DFT results

Compound; Symmetry; Case; Theory; Remark; Result
Pt₃S₄Te₂(110) surface; C2/m; 11.3 Å film; DFT (PBEsol); -; density of states within about 0.2 eV of the Fermi energy 0.398 states/eV per atom
Sc-Co-Pd compound Sc₃Co₂Pd; P4/mmm; (110) face, 8.9 Å film; DFT-LDA; -; "density of states within about 0.2 eV of the Fermi energy 0.878 states/eV per atom; largest on-site spin moment 0.008 μ_B"
MgZrPd2; -; (110) film, about 9 Å thick, with Zn for the outermost Mg; hybrid DFT (HSE06); doubtful; density of states within about 0.2 eV of the Fermi energy 0.535 states/eV per atom
Ti-Cr-Ga compound Ti₆CrGa₅; Immm; (001) face, 18.0 Å film; DFT (PBEsol); -; density of states within about 0.2 eV of the Fermi energy 0.941 states/eV per atom
Pd-Ag compound Pd₂Ag₇; P-31m; -; DFT-LDA; doubtful; density of states within about 0.2 eV of the Fermi energy 0.346 states/eV per atom
Ta-W compound Ta₃W₄; I4/mmm; -; HSE12; -; density of states within about 0.2 eV of the Fermi energy 0.441 states/eV per atom
Ba-Ca-Mg compound Ba₅CaMg₄; P4/mmm; (101) face, 8.4 Å film; DFT (PBEsol); doubtful; density of states within about 0.2 eV of the Fermi energy 1.288 states/eV per atom
CoVS3; P21/m; (100) surface, 11.6 Å film; DFT (r2SCAN); doubtful: the average over energy may be far from the value at the Fermi level itself, and can even change the other way; density of states within about 0.2 eV of the Fermi energy 0.613 states/eV per atom